Simulation summary

| Crystal | Case | Method | Remark | Result |
|---|---|---|---|---|
| Ti-N cleavage by F⁻(aq) in Ti(OH)3-NHTi(OH)3 (oxidized Ti nitride surface, cluster model) | 3 further explicit waters, etchant at 1 mol/L, a path on which the metal first binds the new group | r²SCAN-D4/SMD//B3LYP-D4 | this method missed its lab check; the change with temperature is unreliable; the metal has fewer neighbors than in many solids, so may react far more easily than its film; the metal may hold too few waters; ωB97M-V's barriers on metals are below measured ones; forms with a further bridge, which can be much lower, were left out | log10 of the Eyring rate per bond in s⁻¹ (80 °C, 1 mol/L of etchant) 9.8 |
| aqueous cleavage of the Si-C bond of Si(OH)2-CH2 in the ring Si(OH)2CH2(SiH2CH2)2 (a cluster model of SiC or SiCO) by HF2⁻ | 3 further explicit waters, etchant at 1 mol/L, associative path | PBE0-D3(BJ)/SMD//B3LYP-D4 | this method missed its lab check; the change with temperature is unreliable | log10 of the Eyring rate per bond in s⁻¹ (80 °C, 1 mol/L of etchant) -11.5 |
| aqueous oxidation of the Ge-Ge bond of GeH3-GeH3 (a cluster model of germanium) by peracetic acid with HF | 3 further explicit waters, etchant at 1 mol/L, its parts already together, one-step oxidation | ωB97M-V/C-PCM//B3LYP-D4 | this method missed its lab check; the change with temperature is unreliable; B3LYP-D4 and ωB97M-V disagree, so the saddle may be misplaced; probably too high, as this functional overestimates saddles with a long O-O bond; ωB97M-V's barriers for Ge and SiGe are far above those from measured etch rates | log10 of the Eyring rate per bond in s⁻¹ (80 °C, 1 mol/L of preassociated etchant) -13.8 |
| the aqueous cleavage of the Mo-O bond of MoO2(OH)-OMoO2OH (a cluster model of MoO3) by HF2⁻ | 6 further explicit waters, etchant at 1 mol/L, a path on which the metal first binds the new group | ωB97M-V/C-PCM//B3LYP-D4 | this method missed its lab check; the change with temperature is unreliable; the metal has fewer neighbors than in many solids, so may react far more easily than its film; the metal may hold too few waters; ωB97M-V's barriers on metals are below measured ones; forms with a further bridge, which can be much lower, were left out | log10 of the Eyring rate per bond in s⁻¹ (80 °C, 1 mol/L of etchant) 7.7 |
| H3PO4-induced splitting of Si(GeH3)3-OH (SiGe model cluster) at its Si–O bond under aqueous conditions | 3 further explicit waters, etchant at 1 mol/L, direct path with no adduct | PBE0-D3(BJ)/SMD//B3LYP-D4 | this method missed its lab check; the change with temperature is unreliable | log10 of the Eyring rate per bond in s⁻¹ (80 °C, 1 mol/L of etchant) 0.8; log10 of the Eyring rate per bond in s⁻¹ (160 °C, 1 mol/L of etchant) 1.1 |
| H3O⁺-assisted cleavage of the Si-Si bond in the silicon model cluster SiH(OH)2-SiH3 by HF in water | 3 further explicit waters, etchant at 1 mol/L, its parts already together, associative path | DLPNO-CCSD(T)/CBS//B3LYP-D4 plus ωB97M-V/SMD solvation | this method missed its lab check; the change with temperature is unreliable | log10 of the Eyring rate per bond in s⁻¹ (80 °C, 1 mol/L of preassociated etchant) -4.4 |
| the aqueous cleavage of the Si-Si bond of Si(SiH3)F2-SiH3 (a cluster model of silicon) by F⁻ | 1 further explicit water, etchant at 1 mol/L, associative path | PBE0-D3(BJ)/SMD//B3LYP-D4 | this method missed its lab check; the change with temperature is unreliable; rough, as its top isn't a saddle; with so few waters the barrier may be far off | log10 of the Eyring rate per bond in s⁻¹ (80 °C, 1 mol/L of etchant) 2.9 |
| reaction of ClO⁻ with Si(OH)F-Si in aqueous solution (Si-Si bond oxidation, (100)-like edge of a Si10 cage cluster capped with H) | 3 further explicit waters, etchant at 1 mol/L, multistep oxidation | r²SCAN-D4/SMD//B3LYP-D4 | this method missed its lab check; the change with temperature is unreliable; rough, as its top isn't a saddle; only the oxidant's O transfer was searched, and its Cl transfer may be much faster | log10 of the Eyring rate per bond in s⁻¹ (80 °C, 1 mol/L of etchant) 7.5 |
| aqueous silicon–hydrogen bond oxidation in the SiH(SiH3)2–H cluster model of Si with HO2⁻ as the oxidant | 6 further explicit waters, etchant at 1 mol/L, multistep oxidation | r²SCAN-D4/SMD//B3LYP-D4 | this method missed its lab check; the change with temperature is unreliable | log10 of the Eyring rate per bond in s⁻¹ (80 °C, 1 mol/L of etchant) 4.7 |
| Si–Si bond breaking by HF attack on SiH2(SiH3)-SiH3 in water (cluster model for Si) | 6 further explicit waters, etchant at 1 mol/L, associative path | ωB97M-V/C-PCM//B3LYP-D4 | this method missed its lab check; the change with temperature is unreliable | log10 of the Eyring rate per bond in s⁻¹ (80 °C, 1 mol/L of etchant) -5.3 |
| NH3-induced splitting of MoO2(OH)-OMoO2OH (MoO3 model cluster) at its Mo–O bond under aqueous conditions | 3 further explicit waters, etchant at 1 mol/L, a path on which the metal first binds the new group | LC-ωPBE-D3(BJ)/SMD//B3LYP-D4 | this method missed its lab check; B3LYP-D4 and ωB97M-V disagree, so the saddle may be misplaced; the metal has fewer neighbors than in many solids, so may react far more easily than its film; the metal may hold too few waters; ωB97M-V's barriers on metals are below measured ones; forms with a further bridge, which can be much lower, were left out | log10 of the Eyring rate per bond in s⁻¹ (25 °C, 1 mol/L of etchant) 1.0 |
| H3PO4-induced splitting of SiH2(GeH3)-OH (SiGe model cluster) at its Si–O bond under aqueous conditions | 3 further explicit waters, etchant at 1 mol/L, direct path with no adduct | PBE0-D3(BJ)/SMD//B3LYP-D4 | this method missed its lab check; the change with temperature is unreliable | log10 of the Eyring rate per bond in s⁻¹ (80 °C, 1 mol/L of etchant) 1.9; log10 of the Eyring rate per bond in s⁻¹ (160 °C, 1 mol/L of etchant) 2.2 |